r2SCAN ΔSCF run on a-In–Ga–Zn–O with cation ratio In:Ga:Zn = 1:1:2, Zn atom (with a share of the trapped electrons; neighbours O at 1.96, 2.01 and 2.10 Å; nearest metal In at 2.75 Å; 1.94 Å from the defect) at an O vacancy holding one H (charge -1; as H on metal; the missing O was bonded to 2 In and 2 Zn; nearest metals In at 1.7 Å, Zn at 1.9 Å, Zn at 2.0 Å, Zn at 2.6 Å and Zn at 3.3 Å) (remark: not checked against measurements; a learned potential made the glass; it may ionize in a larger cell; metals trap two of the electrons, and in HSE06 such forms are almost never as stable as charge +1; includes a lasting rearrangement of the glass; without the cell's charged background, about 0.2 eV higher per unit of positive charge) finished: Zn 2p chemical shift in binding energy, referenced to the average of all Zn sites in the defect-free film = -0.21 eV
CCSD(T)//ωB97X-D3(BJ) run on gas-phase dissociation TaEt → Ta + C2H5 (remark: not checked against measurements; an atom's spin-orbit lowering may be too small) finished: energy required to break the bond at T = 0 K = 2.28 eV
HSE06 run on monoclinic HfZrO4 (Pc), vacant zirconium site, net spin 0 μB at charge 0 and 1 μB at charge -1 (remark: the same atoms are lower as another defect) finished: (0/−1) acceptor level above the valence band = 1.55 eV, (0/−1) acceptor level below the conduction band = 4.07 eV
HSE06 ΔSCF on r2SCAN+rVV10 geometries run on β-Si3N4 (0001) with surface densities of 6.0 nm⁻² for NH2 and 6.0 nm⁻² for NH, Si atom (in C4H11NSi; bonded to 2 H and N, and to N of the surface) of the adsorbed product of the step N-SiH2(NEt2)* + H → N-SiH2(NEtCHMe)* + H2 (earlier: SiH2(NEt2)2 binds at N-H and loses NEt2 as HNEt2), coverage 0.67 per nm² (remark: not checked against measurements; the product may have lower forms) finished: core-level Si 2p3/2 binding-energy shift (relative to Si bonded to 2 H and 2 N in gaseous SiH2(NEt2)2) = -0.98 eV
scalar-relativistic ωB97M-V run on Pd–Pt pair (neutral atoms, isolated), lowest electronic state found, relative to the separate atoms (remark: not checked against measurements; lacks spin-orbit coupling, which matters here) finished: interaction energy at a separation of 1.8 Å = 5.012 eV, interaction energy at a separation of 2 Å = 0.546 eV, interaction energy at a separation of 2.2 Å = -0.915 eV
PBE0-D3(BJ) run on gas-phase reaction SiF3(NH2) → SiF2(NH2) + F finished: reactant Si-F distance to the leaving group = 1.578 Å, total Mayer-Wiberg bond order to the leaving ligand = 0.67, relaxed force constant of the bond that breaks = 570 N/m, Bader charge of the leaving ligand in the reactant = -0.85 e, electronic dissociation energy to unrelaxed fragments = 666 kJ/mol
r2SCAN+rVV10 run on bare C54-TiSi2(001), HfCl4 adsorbed on a full inhibitor layer of acetic acid (bound by AcOH → C2H3O2* + H*; 3.2 per nm²), less one molecule per cell,, 1.57 nm² cell (remark: not checked against measurements; the slab has a lower form) finished: adsorption energy of the intact molecule, negative when bound = -2.48 eV
r2SCAN+rVV10 run on SiH4 adsorbed on 4H-SiC(0001) with monolayer H termination of the top Si atoms, coverage 1.02 per nm², intact (remark: not checked against measurements) finished: E_ad (negative values indicate attraction to the surface) = -0.13 eV
PBE0-D3(BJ)//ωB97X-D3(BJ) run on dissociative electron ionisation of isolated ZnCl(O2CH) (products: ZnCl, rearranged O2CH⁺, 2 e⁻) (remark: not checked against measurements) finished: reaction threshold energy from thermochemistry at 0 K = 11.85 eV
HSE06 ΔSCF run on Al2O3/Ge(001) interface, mean line of the regular O atoms inside the amorphous Al2O3 in a stack (remark: one small model of the interface) finished: O 1s BE (vs. Ge VBM, calibrated to one measured peak) = 530.68 eV
r2SCAN ΔSCF on r2SCAN+rVV10 geometries run on pristine Ru(0001), C atom (in C6H7; bonded to 3 H and C) of reacted Pt(MeCp)Me3 (split into C2H6Pt (on Ru), C6H7 (on Ru) and CH3 (on Ru)), coverage 0.99 per nm² (remark: not checked against measurements; other products may be lower) finished: core-level C 1s binding-energy shift (relative to C bonded to 3 H and C in gaseous Pt(MeCp)Me3, after adding the adsorbate-free surface's work function) = -1.30 eV, initial-state part of the C 1s shift (relative to C bonded to 3 H and C in gaseous Pt(MeCp)Me3, after adding the adsorbate-free surface's work function) = 1.02 eV, final-state (screening) part of the C 1s shift (relative to C bonded to 3 H and C in gaseous Pt(MeCp)Me3, after adding the adsorbate-free surface's work function) = -2.32 eV
scalar-relativistic CCSD(T) run on an isolated pair of neutral Kr and I atoms, lowest electronic state found, spin-unrestricted (remark: unlike r2SCAN's) finished: N↑ − N↓ at 0.5 Å separation = 3
PBEsol + non-self-consistent spin-orbit coupling on rescaled r2SCAN geometries run on cubic Au (Fm-3m) (remark: not checked against measurements) finished: bulk ballistic conductance per unit area along [100] at 300 K = 0.883 ×10¹⁵ S/m²
ωB97M-V//PBE0-D3(BJ) run on gaseous ZrMe (remark: a ground state's spin is unsure) finished: energy of the quartet relative to the doublet = 11.6 kJ/mol
rev-vdW-DF2 run on pristine Mo(110), ordered monolayer of the thiol C6H5F9S (R-SH → RS* + ½ H2, R = 1H,1H,2H,2H-perfluorohexyl), 3.58 molecules per nm², 1 per cell (remark: this kind of calculation missed its lab check; such changes were mostly too negative) finished: coating-induced work function change = 0.09 eV
PBEsol ΔSCF on r2SCAN+rVV10 geometries run on Ir(111), with a quarter layer of O in fcc hollows (2×2), Al atom (in C4H10AlO; bonded to O and C, and to O and Ir of the surface) of reacted AlMe2(OiPr) (split into C4H10AlO (on Ir and O) and CH3 (on O)), coverage 0.98 per nm² (remark: not checked against measurements; other products may be lower) finished: core-level Al 2p3/2 binding-energy shift (relative to Al bonded to O and 2 C in gaseous AlMe2(OiPr), after adding the adsorbate-free surface's work function) = -1.19 eV
optB88-vdW//r2SCAN+rVV10 run on hydroxylated monoclinic ZrO2(-111), with 4.5 bridging OH per nm², bis(ethylcyclopentadienyl)ruthenium adsorbed on a full inhibitor layer of 3-hexyne (bound by hexyne + H* → C6H11*; 3.0 per nm²), 1.33 nm² cell (remark: not checked against measurements) finished: adsorption energy of the intact molecule, negative when bound = -0.91 eV
r²SCAN run on amorphous InGaZnO4 with a low mass density of 5.53 g cm⁻³, O atom (bonded to 1 Ga and 3 Zn; 2.65 Å from the defect) at interstitial H (charge -1; as H on metal; nearest metals Zn at 1.8 Å, In at 1.9 Å, Ga at 2.6 Å, Zn at 2.7 Å and Ga at 3.4 Å) (remark: such values missed their lab check; a learned potential made the glass; usually not the lowest form at this charge; the sign means little, as η is near 1) finished: ¹⁷O quadrupolar coupling constant C_Q = 1.48 MHz, η_Q = 0.97
r²SCAN run on tetragonal (P42/nmc) ZrO2 with Al on 3.12% of the cation sites and Ta on 3.12% of the cation sites, stress-free, one quasi-random Zr30AlTaO64 cell (remark: the same calculation in r2SCAN+rVV10 missed its lab check) finished: energy relative to the polar orthorhombic Pca2_1 phase = 14.0 meV per formula unit
r²SCAN run on tetragonal polymorph of ZrO2 (P42/nmc) with cerium replacing 6.25% of the host cations, clamped to the polar phase's (001) plane at -2% biaxial strain, in its own lowest orientation, one quasi-random Zr30Ce2O64 cell (remark: the same calculation in r2SCAN+rVV10 missed its lab check) finished: energy difference from the polar Pca2_1 film, E − E_film(Pca2_1) = 11.7 meV per formula unit
HSE06 run on Y substituting for S in free-standing monolayer 2H-WS2 (remark: such sites, shapes and spins missed their lab check) finished: minimum Y–W distance for defect charge +1 = 2.99 Å, net Bader charge of Y in the +1 charge state = 1.69 e, total spin magnetization for charge state 0 = 1 μ_B, minimum Y–W distance for defect charge 0 = 2.87 Å, net Bader charge of Y in the 0 charge state = 1.59 e, total spin magnetization for charge state -1 = 0.0 μ_B
ωB97M-V/SMD//B3LYP-D4 with no outer waters run on aqueous [CoCl4(H2O)2]⁻ ion, octahedral, singlet (remark: a closed shell was kept, though an open one is lower; a structure keeps a stray imaginary mode) finished: HOMO level = -9.349 eV, ε_LUMO (orbital may be diffuse) = -0.664 eV, continuum solvation free energy ΔG_solv = -253.9 kJ/mol, dipole moment about the center of mass = 8.43 D
r2SCAN on HSE06 geometries run on Si, aluminum substitutional paired with a nickel interstitial defect, charge 0, spin 1/2, about Cs symmetry, nucleus: Si with 1 Ni at 2.32 Å and 4 Si at 2.35 to 2.45 Å, 2.32 Å from the atom with the most spin (remark: the isotropic part lacks core polarization) finished: ²⁹Si isotropic hf coupling (A_xx + A_yy + A_zz)/3 = -15.4 MHz, silicon-29 dipolar hyperfine coupling constant (A∥ − A_iso)/2 = -9.01 MHz
r2SCAN+rVV10 + SOC run on substitutional defect Sn_Ga in an unsupported GaSe sheet one monolayer thick (remark: such values missed their lab check) finished: (+1/0) donor level above the valence band = 1.52 eV, (+1/0) donor level below the conduction band = 1.04 eV, vacuum-aligned ε(+1/0) = -4.53 eV, (0/−1) acceptor level above the valence band = 2.05 eV, (0/−1) acceptor level below the conduction band = 0.52 eV, vacuum-aligned ε(0/-1) = -4.01 eV
scalar-relativistic r2SCAN run on H–Sr pair (neutral atoms, isolated), lowest electronic state found, positive if the Sr end is positive finished: dipole moment at a separation of 1.2 Å = 1.21 D, dipole moment at a separation of 1.3 Å = 1.31 D, dipole moment at a separation of 1.4 Å = 1.42 D, dipole moment at a separation of 1.5 Å = 1.56 D, dipole moment at a separation of 1.6 Å = 1.74 D
ωB97M-V//PBE0-D3(BJ) run on gas-phase reaction Ti(NEt2)4 + HF → TiF(NEt2)3 + HNEt2 (remark: not checked against measurements) finished: ΔH_298K for the reaction = -125.8 kJ/mol, G(products) − G(reactants) at 298 K and 1 bar = -138 kJ/mol, G(products) − G(reactants) at 500 K and 1 bar = -147 kJ/mol, G(products) − G(reactants) at 700 K and 1 bar = -155 kJ/mol
HSE06-D3(BJ)//r2SCAN+rVV10 run on bare InP (110) surface, reaction H2S(g) → SH* + H* (dissociative adsorption; SH goes to the In atom and H to the P atom) at two bonded surface atoms (bare In and bare P), 1.47 nm² cell (remark: not checked against measurements) finished: reactant E_ad (negative for exothermic adsorption) = -0.97 eV, energy of reaction from isolated reactants to product = -1.25 eV
rev-vdW-DF2 run on Ti(CH3CH(CH3)O)(NH) adsorbed on N/Ti-terminated TiN(100) finished: net Bader charge of the adsorbate = -0.34 e, work function change upon adsorption at one adsorbate per 1.07 nm² = -0.03 eV, upper end of the adsorbate's harmonic vibrational spectrum = 3434 cm⁻¹
ωB97M-V/SMD//B3LYP-D4 run on the aqueous cleavage of the Si-H bond of Si(GeH3)F2-H (a cluster model of SiGe) by OH⁻, 3 further explicit waters, etchant at 1 mol/L, associative path (remark: this method missed its lab check; another path, with a much lower barrier, may be taken instead) finished: ΔG‡(25 °C, largest rise from reactants or any earlier minimum) = 75.5 kJ/mol, log₁₀(k_TST/s⁻¹) per bond (25 °C, [etchant] = 1 M) = -0.4
LDA on r2SCAN+rVV10 geometries run on isolated slab of 6 cation layers cut parallel to the (001) plane of β-Ga2O3 (space group C2/m), indexed on a 12.2 × 3.0 × 5.8 Å cell, 2×1 cell, with 1 NH3 taken up on each face per 37 Å² cell (remark: not checked against measurements; sensitive to the arrangement of H) finished: absolute vacuum-level difference between the two surfaces = 0.00 eV
LDA on r2SCAN+rVV10 geometries run on Pt(111)/w-Al0.67Sc0.33N(0001)/Pt(111) capacitor in short circuit, 8 cation planes thick, ordered alloy with zigzag chains of the rarer cation, fcc Pt strained to fit the film, abrupt single-domain model, with Al in place of all the outermost cations at its top interface, polarized away from the top interface (remark: the same calculation in HSE06 missed its lab check) finished: Φ_n (P pointing away from the interface) = 1.60 eV, Φ_n (P pointing toward the interface) = 1.79 eV, p-type Schottky barrier with polarisation pointing away from the interface = 1.18 eV, hole barrier Φ_h at the interface with positive bound polarization charge = 0.98 eV
HSE06 band edges on the r2SCAN+rVV10 line-up run on Pca2_1 HfO2(001) ferroelectric capacitor with RuAl(110) top and bottom electrodes in short circuit, 8 cation planes thick, CsCl-type RuAl strained to fit the film, abrupt single-domain model, polarization counted from cubic fluorite (remark: this method missed its lab check) finished: Φ_n (P pointing away from the interface) = 2.29 eV, Φ_n (P pointing toward the interface) = 2.74 eV, p-type Schottky barrier with polarisation pointing away from the interface = 3.88 eV, hole barrier Φ_h at the interface with positive bound polarization charge = 3.43 eV